{"formula": "Sn₂SeSTe₂", "sg": "Pm, No. 6", "xc": "DFT-r2SCAN", "remark": "doubtful: it includes the strain energy of another functional's geometry", "excess enthalpy over a mechanical mixture of P21/m SnSTe and P21/m SnSeTe [meV per atom]": 1.529}
{"formula": "Sn₄SeS₃Te₄", "sg": "Cm, No. 8", "xc": "DFT (LDA)", "remark": "doubtful: it includes the strain energy of another functional's geometry", "excess enthalpy over a mechanical mixture of P21/m SnSTe and P21/m SnSeTe [meV per atom]": 0.994}